Task: estimate the r²SCAN result for CsK₄GaO₄ in Pbca.
Answer: enthalpy of formation -1.6 eV/atom